Simulation summary

* WSe2 with 30% WS2, doped with 10^19.2 cm⁻³ Nb, grown at 650 °C with anion share 0.7: our DFT code (r2SCAN) log₁₀ of the hole density in cm⁻³ 18.76, supersaturation of the dopant -0.636 eV
* Mg3As2 (space group R32, #155): r²SCAN net magnetic moment μ 0.00 μB/atom
* Pt2Tl2Ga (space group P-3m1, #164): r²SCAN net magnetic moment μ 0.00 μB/atom
* BaGe2H (space group P3m1): r2SCAN+rVV10 formation energy -0.43 eV per atom
* Pd3Tl (space group I4/mmm, #139): PBE cell volume per atom 17.0 A^3/atom
* BaPtCd (space group P4/nmm, #129): r2SCAN+rVV10 formation energy -0.64 eV per atom
* CaW2Al4 (space group I4/mmm, #139), (110) surface: r²SCAN specific surface energy 1.67 J m⁻²
* Cu2O:N ([N] = 10^16 cm⁻³, growth temperature 1100 °C, anion share 1): VASP (PBEsol with hybrid band edges) acceptor transition level relative to the VBM 0.512 eV, log₁₀(solubility/cm⁻³) 15.93, supersaturation of the dopant 0.0180 eV
* Tm3Y2Pd2Tl (space group I-42m, #121): r²SCAN (remark: 4f moments left out) maximum atomic magnetic moment μ_max 0.06 μ_B, magnetisation μ_0M 0.04 T, magnitude of the spin polarization at the Fermi level 0.0 %
* NaNb3O3 (space group Pm-3m, #221): r²SCAN formation energy -1.76 eV per atom
* Pt5Si2 (space group C2/c): r²SCAN net magnetic moment μ 0.00 μB/atom
* Tb2W2Ge2C (space group C2/m, #12): PBEsol (remark: 4f moments left out) net magnetic moment μ 0.00 μB/atom
* H3CO–Si(O)(O)–Si–CH3 dimers at +1% strain: r2SCAN ΔSCF with a full core hole O 1s CLS 0.33 eV, left-atom Si 2p core level shift 2.54 eV
* Pt3In7 (space group Im-3m): PBE computed bandgap energy 0.00 eV
* ordered Mg0.5Zn0.5O (space group R-3m, #166): r2SCAN+rVV10 net magnetic moment μ 0.00 μB/atom
* K4Li2BiSb (space group Amm2, #38), (010) surface: r2SCAN+rVV10 electron affinity χ from a semilocal functional 1.26 eV, semilocal IP 2.50 eV